Calculated properties

Compound, Symmetry, Method, Orbital-resolved DOS at EF for Ag 4d (eV⁻¹ per Ag atom), Orbital-resolved DOS at EF for Hf 5d (eV⁻¹ per Hf atom), Orbital-resolved DOS at EF for N 2p (eV⁻¹ per N atom)
AgHf4N3, "R-3m, no. 166", DFT-r2SCAN, 0.044, 0.33, 0.050